{"formula": "Pt2Al3", "sg": "P-3m1, trigonal", "case": "free-standing wire, 0.44 nm across and running along [10-10],, 7 atoms/cell, cell formula Al4Pt3", "xc": "r2SCAN", "remark": "this method missed its lab check on elements' work functions; partly reconstructed from the ideal cut; counted from a Fermi level inside its gap", "Φ [eV]": 3.94}
{"formula": "dissociative electron ionisation of an isolated Ta(SiH3)Cl4 molecule giving neutral Ta(SiH3)Cl3, Cl⁺ and 2 outgoing electrons", "xc": "CCSD(T)//ωB97X-D3(BJ)", "remark": "not checked against measurements", "thermodynamic threshold energy at 0 K [eV]": 16.76}
{"formula": "4H-SiC", "case": "vanadium on the Si site paired with a Si-on-C antisite, 4H polytype, charge +3, Cs symmetry, local vibrational mode: the highest of 4, mainly a stretch of C-Si", "xc": "r2SCAN", "remark": "may lie within the host's longitudinal optical band", "vibrational frequency in the harmonic approximation [cm-1]": 991, "harmonic frequency with the defect's ²⁸Si replaced by ³⁰Si [cm-1]": 983, "harmonic frequency with ¹³C replacing one ¹²C atom 1.76 Å from the defect's Si [cm-1]": 969}
{"formula": "bond scission of adsorbed PH2 that gives PH* and H* on platinum (111)", "xc": "harmonic transition-state theory on optB88-vdW//rev-vdW-DF2", "remark": "the same calculation in rev-vdW-DF2 missed its lab check on barriers", "log10 kf(200 °C) in s⁻¹": 10.6, "log10 kf(300 °C) in s⁻¹": 11.0, "log10 kf(400 °C) in s⁻¹": 11.3, "log10(k_rev/s⁻¹) at 300 °C, per site at unit coverages": 5.4}
{"formula": "amorphous In-Ga-Zn oxide (In:Ga:Zn = 1:3:6)", "case": "O atom (bonded to 2 Ga and 1 Zn at 1.84 to 1.99 Å), defect-free, quenched sample 7", "xc": "r2SCAN with semicore states", "remark": "such values missed their lab check; a learned potential made the glass", "NQCC C_Q for ¹⁷O [MHz]": 5.19}
{"formula": "m-HfO2", "case": "Cu–In defect pair (Cu(i)–In(Hf)), charge +1, spin 1/2, about C1 symmetry, nucleus: Cu with 4 O at 1.90 to 1.93 Å, 1 In at 2.51 Å and 1 Hf at 2.58 Å, part of the defect and with the most spin", "xc": "PBEsol on HSE06 geometries", "remark": "transition-metal guests' couplings missed their lab check; much of the isotropic part may be the PAW potential's error; the orbital term is left out, and may be large", "isotropic ⁶³Cu HFCC [MHz]": -235}
{"formula": "ZnTe", "sg": "F-43m", "case": "vacancy of Zn, net spin 0 μB at charge 0 and 1 μB at charge -1", "xc": "HISS", "remark": "the spin is unsure; this method missed its lab check", "acceptor level (0/-) above Ev [eV]": 0.46, "acceptor level (0/-) below Ec [eV]": 2.17}
{"formula": "amorphous In-Ga-Zn oxide (In:Ga:Zn = 5:1:6)", "case": "O atom (bonded to 2 In and 2 Zn at 1.96 to 2.35 Å), defect-free, quenched sample 5", "xc": "LAK on r2SCAN geometries", "remark": "such values missed their lab check; a learned potential made the glass", "NQCC C_Q for ¹⁷O [MHz]": 2.35}
{"formula": "α-quartz SiO2", "case": "P–P defect pair (P(Si)–P(Si)), μ_tot(q = +1) = 1 μB, μ_tot(q = 0) = 0 μB", "xc": "r2SCAN", "remark": "one charge is never the lowest (negative U); this method missed its lab check", "donor level (+/0) above Ev [eV]": 2.87, "donor level (+/0) below Ec [eV]": 3.74}
{"formula": "N on O's site with added H near the interface of amorphous HfO2 on amorphous In3GaZn2O8", "case": "0.5 Å into the amorphous In3GaZn2O8 from interface 1", "xc": "HISS", "remark": "one site in one model; not checked against measurements", "H binding energy at fixed charge state q = 0 (free-atom reference, positive = bound) [eV]": 4.63}
{"formula": "a-InZnO (In:Zn = 1:5)", "case": "O atom (bonded to 2 In and 2 Zn; 3.74 Å from the defect) at interstitial H (charge +1; as a hydroxyl; nearest metals Zn at 2.2 Å, Zn at 2.3 Å, Zn at 2.4 Å, Zn at 2.5 Å and Zn at 2.6 Å)", "xc": "r2SCAN", "remark": "not checked against measurements; a learned potential made the glass; without the cell's charged background, about 0.2 eV higher per unit of positive charge; with the core hole its sign may differ", "initial-state O 1s core-level binding energy shift relative to the O average in the defect-free film [eV]": -0.07, "O 1s binding energy shift without final-state effects, relative to the same atom in the absence of the defect [eV]": -0.02}
{"formula": "an extra Re atom in amorphous Ta50Si20N30", "case": "relaxed from the largest voids, mean over sites", "xc": "r2SCAN", "remark": "this method missed its lab check; a learned potential made the glass; single hops understate the barrier to diffusion", "lowest single-hop migration barrier [eV]": 1.26}
{"formula": "amorphous 2:3:1 indium-gallium-zinc oxide", "case": "Ga atom (bonded to 4 O; 3.28 Å from the defect) at an O vacancy holding one H (charge +1; as H on metal; the missing O was bonded to 2 Ga and 1 Zn; nearest metals Ga at 1.7 Å, Zn at 2.2 Å, Ga at 2.2 Å, Zn at 2.8 Å and Ga at 3.2 Å)", "xc": "r2SCAN", "remark": "not checked against measurements; a learned potential made the glass; includes a lasting rearrangement of the glass; without the cell's charged background, about 0.2 eV higher per unit of positive charge; with the core hole its sign may differ", "initial-state Ga 1s core-level binding energy shift relative to the Ga average in the defect-free film [eV]": 0.49, "Ga 1s binding energy shift without final-state effects, relative to the same atom in the absence of the defect [eV]": -0.04}
{"formula": "reaction CoCp2* → Co(cyclo[CCHCHCHCH])(Cp)* + H* on Co/Si-terminated CoSi(100) precovered with 1.9 (Cp) per nm²", "case": "1.56 nm² surface supercell", "xc": "harmonic transition-state theory on rev-vdW-DF2", "remark": "this method missed its lab check on clean surfaces' barriers; may be too fast, as any rise to the separated fragments isn't counted", "log10 kf(200 °C) in s⁻¹": 11.1, "log10 kf(300 °C) in s⁻¹": 11.3, "log10 kf(400 °C) in s⁻¹": 11.5}
{"formula": "GaN(10-10) (clean surface)", "case": "surface N atom (bonded to 3 Ga, and to Zr of the adsorbate; 0.1 Å below the adsorbate-free surface's top heavy atom; one of 2 alike) beside intact adsorbed ZrCl4, surface coverage 1.01 nm⁻²", "xc": "PBEsol ΔSCF on r2SCAN+rVV10 geometries", "remark": "its lab check passed, but had no case like this", "N 1s BE (vs. E_vac of the adsorbate-free surface, one-point calibration to experiment) [eV]": 402.06, "nitrogen 1s core-electron binding energy shift (ΔCEBE) from the same level in the substrate [eV]": -0.02}
{"formula": "gaseous Hf(NMe2)3(OAc)", "case": "name: (acetato)tris(dimethylamido)hafnium", "xc": "G0W0@ωB97X-D3(BJ)//ωB97X-D3(BJ)", "remark": "not checked against measurements", "BE of occupied level 25 (levels counted from the highest, degeneracies grouped) [eV]": 33.3}
{"formula": "a-InGaO (In:Ga = 3:1)", "case": "In atom (neighbours O at 2.06, 2.16, 2.23 and 2.27 Å; H at 1.87 Å; nearest metal In at 3.13 Å; 1.87 Å from the defect) at an O vacancy with one H 2.3 Å away (charge -1; as H on metal; the missing O was bonded to 3 In; the metals nearest to the vacant site are In at 1.3 Å, In at 2.0 Å, In at 2.5 Å, In at 3.7 Å and In at 3.8 Å)", "xc": "LAK on r2SCAN geometries", "remark": "such values missed their lab check, which had only other elements; a learned potential made the glass; the structure isn't a minimum in HSE06; it may ionize in a larger cell; metals trap two of the electrons, and in HSE06 such forms are almost never as stable as charge +1; the sign means little, as η is near 1", "¹¹⁵In NQCC (C_Q) [MHz]": 278, "EFG asymmetry parameter η": 0.92}
{"formula": "adsorbed Al(CH3)2Cl on Al/Ru-terminated RuAl(110)", "xc": "r2SCAN+rVV10//rev-vdW-DF2", "remark": "the same calculation in rev-vdW-DF2 missed its lab check on binding energies; some starts fell apart, so it may be short-lived; the slab's lower magnetic state isn't used", "harmonic-oscillator adsorption free energy at 10 Pa, 200 °C [eV]": -0.86, "harmonic-oscillator adsorption free energy at 10 Pa, 300 °C [eV]": -0.59, "harmonic-oscillator adsorption free energy at 10 Pa, 400 °C [eV]": -0.32}
{"formula": "Al3Li", "sg": "Pm-3m, cubic", "case": "V_Al-V_Li divacancy", "xc": "PBEsol", "remark": "not checked against measurements; its lowest form is 2 × Li vacancy plus Li on Al's site", "pairing energy (2 × Li vacancy and Li on Al's site, > 0 is attractive) [eV]": -0.02}
{"formula": "reaction Rh(cod)(Cp)* → Rh(cod)* + (Cp)* on Rh(111) precovered with 1.3 (Cp) per nm²", "case": "1.57 nm² cell, cod: 1,5-cyclooctadiene", "xc": "rev-vdW-DF2", "remark": "this method missed its lab check on clean surfaces' barriers; the path may rise further; only an estimate, as no saddle converged", "activation barrier relative to the adsorbed reactant [eV]": 0.57}
{"formula": "clean rutile-SnO2(110) slab", "case": "C atom (in C3H9Si; bonded to 3 H and Si; C-Si 1.85 Å; one of 2 alike) of reacted SiMe3Cl (split into C3H9Si (on O) and Cl (on Sn)), surface coverage 0.78 nm⁻²", "xc": "PBEsol ΔSCF on r2SCAN+rVV10 geometries", "remark": "its lab check passed, but had no case like this; other products may be lower", "C 1s BE (vs. E_vac of the adsorbate-free surface, one-point calibration to experiment) [eV]": 289.43}
{"formula": "Co_Si substitutional defect at the (101) twin boundary in C54-type TiSi2", "case": "one solute atom per 0.80 nm², substituted for Si lying 2.1 Å from the boundary plane, a and c taken as the shortest and longest axes", "xc": "r2SCAN", "remark": "not checked against measurements", "bulk-to-segregation-site energy difference for the solute, substitutional in bulk TiSi2 as reference (negative = exothermic segregation) [eV]": -0.20}
{"formula": "β-Si3N4(0001) with 6.0 NH2/nm² and 6.0 NH/nm²", "case": "band of the antisymmetric N-H stretch of weakly hydrogen-bonded NH2 bonded to Si (one mode per cell) at the reacting site after the step N-H* + RuCp2 → N-Ru(C5H5)* + CpH, 1.5 nm² supercell", "xc": "HSE06-D3(BJ)", "remark": "such values missed their lab check in r2SCAN+rVV10; the product may have lower forms", "vibrational frequency in the harmonic approximation [cm-1]": 3648}
{"formula": "hcp-Ru STGB (11-23)[1-100] with Nb solute", "case": "0.83 nm² per solute atom", "xc": "r2SCAN", "remark": "this method missed its lab check", "segregation energy at the preferred site with respect to the substitutional position in bulk Ru (negative = exothermic) [eV]": -0.90}
{"formula": "OH* dissociation step to H* + O* on NiSi(111), Ni/Si termination, 13.0 O per nm² precoverage", "case": "1.16 nm² surface supercell", "xc": "rev-vdW-DF2", "remark": "the layer has a lower arrangement that the search missed; the surface itself rearranges; the layer rearranges into a lower form than its reference; may include a further rebuilding of the surface", "O-H bond length in the transition state (breaking bond) [Å]": 1.29, "imaginary frequency of the transition state (magnitude, rigid slab) [cm-1]": 1018, "q_ads(TS), net Bader charge [e]": -1.24}
{"formula": "solid Sr(C13H25N2)2 (C13H25N2 has SMILES CC(=CC(C)=NC(C)(C)C)[N-]C(C)(C)C)", "case": "molecular crystal in the P21/c structure, primitive cell of 4 formula units", "xc": "rev-vdW-DF2", "density ρ [g cm⁻³]": 1.193, "unique-axis lattice constant [Å]": 11.408}
{"formula": "hexagonal La2O3", "sg": "P-3m1, trigonal", "case": "H–N defect pair (H(i)–N(O)), charge +1, spin 1/2, on the O site with 6 La at a mean 2.73 Å, about C1 symmetry, nucleus: La with 6 O at 2.32 to 2.76 Å and 1 N at 2.80 Å, 2.8 Å from the atom with the most spin", "xc": "r2SCAN on HSE06 geometries", "remark": "this charge is never the stable one", "site spin magnetisation (Voronoi-cell integration) [electrons]": -0.005}
{"formula": "gaseous isocyanic acid (HNCO)", "case": "O atom (bonded to C), one molecule in free space", "xc": "CCSD(T) with a fixed core hole on r2SCAN+rVV10 geometries", "O 1s BE shift from O with 2 bonded H neighbors in H2O vapor [eV]": 0.32}
{"formula": "c-Si", "case": "Zn–Se defect pair (Zn(Si)–Se(Si)), charge +1, spin 1/2, about Cs symmetry, nucleus: Si with 1 Zn at 2.33 Å and 3 Si at 2.33 to 2.34 Å, 4.0 Å from the atom with the most spin", "xc": "HSE06", "remark": "probably depends on the cell's size; rough, as it's sensitive to the k-mesh; the isotropic part lacks core polarization", "isotropic HFCC of ²⁹Si [MHz]": 11.0, "silicon-29 dipolar hyperfine coupling constant (A∥ − A_iso)/2 [MHz]": -1.23}
{"formula": "Al7BN8", "sg": "Cm, monoclinic", "case": "Ir on the Al site, atomically ordered alloy, substitution at the 4b Wyckoff site, 4 neighbouring N atoms, average site–N distance 1.90 Å", "xc": "HSE06", "remark": "a charge may not be stable", "most positive thermodynamically stable charge state [e]": 3}
{"formula": "Al2O3(1-102) (α phase, hydroxylated, terminal OH: 4.1 nm⁻², bridging OH: 4.1 nm⁻²)", "case": "Al atom (in C2H6Al; bonded to 2 C, and to 2 O of the surface) of reacted AlMe3 (split into C2H6Al (on Al and O) and CH3 (on Al)), surface coverage 0.82 nm⁻²", "xc": "r2SCAN on r2SCAN+rVV10 geometries", "remark": "other products may be lower", "ground-state q_Bader(Al) [e]": 2.38, "Bader charge on core-ionised Al, counting the hole's positive charge [e]": 2.57, "adsorbate's uptake of Bader electrons in response to core ionisation (overstates the charge transfer)": 0.29}
{"formula": "Hf0.5Zr0.5O2 in the antipolar Pbca structure, dual-substituted on the cation sublattice with 12.5% La and 6.25% Mo", "case": "fully relaxed, single Hf13Zr13La4Mo2O64 SQS", "xc": "LDA", "remark": "not checked against measurements", "ΔE relative to the polar Pca2_1 phase [meV per formula unit]": 2.1}